Computed values

[r²SCAN-D4/SMD//B3LYP-D4] Ge-H oxidation in GeH2(SiH3)-H (SiGe model cluster) by CH3COOOH(aq), 3 further explicit waters, etchant at 1 mol/L, one-step oxidation (remark: this method missed its lab check): Gibbs energy change ΔG for forming the prereaction complex from the separated reactants at 25 °C = 24.6 kJ mol⁻¹, ΔG‡ relative to separated reactants (Ge-O and H-O forming, Ge-H and O-O breaking, 25 °C) = 71.0 kJ mol⁻¹, relative free energy of the product complex (PC) at 25 °C, with the sum of the isolated reactants set to zero = -330.3 kJ mol⁻¹
[transition-state theory on rev-vdW-DF2//r²SCAN+rVV10] a-Ta2O5 with an OH site density of 4.7 sites/nm², reaction O-H* + HfCl4 → O-HfCl3* + HCl at a full inhibitor layer of acetic acid (bound by AcOH + OH* → C2H3O2* + H2O; 3.9 per nm²), less one molecule per cell,, 1.27 nm² cell, gas at 10 Pa (remark: not checked against measurements; one patch of a glass that a learned potential made; the slab has a lower form; with estimated vibrations): activation energy for reaction out of the adsorbed state from the Arrhenius equation at 250 °C = 0.43 eV, log10 k_fwd (k_fwd in s⁻¹, adsorbed reactant) at 250 °C = 9.0, log10 of the reaction probability per impingement at T = 250 °C = 0.0
[HSE06] diamond cubic Si (Fd-3m), Au on Si's site next to interstitial F, charge 0, spin 1, about Cs symmetry, nucleus: Si with 4 Si at 2.35 to 2.37 Å, 3.83 Å from the atom with the most spin, mean of 2 alike (remark: the ground state is unsure; the isotropic part lacks core polarization): isotropic hyperfine constant a(²⁹Si) = -10.7 MHz, anisotropic ²⁹Si hyperfine constant b (A∥ = a + 2b) = -0.29 MHz
[r2SCAN] InGaZnO4 (P2/m), Mg on Zn's site next to a vacancy of Ga, Ga and Zn ordered in rows, charge -3: Bader charge of one Zn atom 4.3 Å from the defect center = 1.31 e
[binary-encounter-Bethe (BEB) theory on Hartree-Fock orbitals with an ωB97M-V threshold] gaseous AsH2(SH), name: (sulfanyl)arsine (remark: not checked against measurements): peak value of the total electron ionisation cross-section Q_ion = 9.11 Å², electron kinetic energy at the ionisation cross-section peak (E_peak) = 58 eV
[r2SCAN] near-interface N dangling-bond defect (N bonded to two Si) with additional H in Si2N2O/Si(001), 0.4 Å into the amorphous Si2N2O from interface 1 (remark: one site in one model; shallow levels aren't counted; a lower structure may be missing): defect charge stable across the Si bandgap = 0.00 e
[r²SCAN+rVV10] initially bare Al(110), after adsorbing 1.1 H per nm², 0.90 nm² cell: mean net atomic charge (Bader) of added H with 1 Al neighbors = -0.72 e, d(H-Al), mean for added H bonded to 1 Al = 1.597 Å
[HSE06] α-quartz silica (P3_221), complex formed by the hydrogen interstitial and gallium substituting for silicon, charge -1, spin 1/2, about C1 symmetry, nucleus: O with 1 Si at 1.58 Å and 1 Ga at 1.84 Å, 1.84 Å from the atom with the most spin (remark: this charge is never the stable one): ¹⁷O A-tensor eigenvalue of smallest magnitude = -49.4 MHz, ¹⁷O HFC principal value Aii (second largest in magnitude) = -50.1 MHz, ¹⁷O principal hyperfine coupling constant (largest in magnitude) = -89.0 MHz, core correction A1c to the ¹⁷O Fermi-contact hyperfine coupling = 9.71 MHz
[r2SCAN] a-InGaZnO (In:Ga:Zn = 1:2:1), In atom (neighbours O at 2.14, 2.17, 2.19, 2.19 and 2.20 Å; nearest metal Zn at 3.10 Å; 1.94 Å from the defect) at an O vacancy (charge +1; the missing O was bonded to 1 In, 2 Ga and 1 Zn; nearest metals Ga at 1.8 Å, In at 1.9 Å, Ga at 2.5 Å, Zn at 2.6 Å and Ga at 3.8 Å) (remark: not checked against measurements; a learned potential made the glass; this method's Ga and In couplings were 30 to 70% too small in two measured radicals; the isotropic part lacks core polarization; this form is never the stable one in HSE06): isotropic ¹¹⁵In HFCC = 980 MHz, ¹¹⁵In hyperfine coupling tensor principal component (smallest in magnitude) = 938 MHz, principal ¹¹⁵In hyperfine coupling constant of intermediate magnitude = 941 MHz, largest-magnitude principal value of the ¹¹⁵In hyperfine tensor = 1062 MHz
[HSE06 on r²SCAN geometries] amorphous In-Ga-Zn oxide (In:Ga:Zn = 4:1:1), O atom (bonded to 2 In and 1 Ga; 2.60 Å from the defect) at an O vacancy (charge +2; the missing O was bonded to 2 In, 1 Ga and 1 Zn; nearest metals Ga at 2.3 Å, In at 2.3 Å, In at 2.5 Å, Zn at 2.7 Å and In at 3.6 Å) (remark: such values missed their lab check; a learned potential made the glass; includes a lasting rearrangement of the glass): C_Q(¹⁷O) = 5.26 MHz
[PBEsol ΔSCF on r²SCAN+rVV10 geometries] β-Si3N4 (0001) with surface densities of 6.0 nm⁻² for NH2 and 6.0 nm⁻² for NH, O atom (in C4H10AlO; bonded to C and Al; accepting 3 H bonds from N) of the adsorbed product of the step N-H* + AlMe2(OiPr) → N-AlMe(OiPr)* + CH4, coverage 0.67 per nm² (remark: not checked against measurements; the product may have lower forms): ΔEB(O 1s) relative to gas-phase Al(CH3)2(OiPr) (O bonded to C and Al) = -2.03 eV
[rev-vdW-DF2] CH3NHCCH2 adsorbed on the Ni (111) facet: minimum bond length from adsorbed-species carbon to surface nickel = 1.89 Å, minimum bond length from adsorbed-species nitrogen to surface nickel = 2.00 Å, d(C–C) in the adsorbate = 1.42 Å, longest intra-adsorbate C-N bond length = 1.47 Å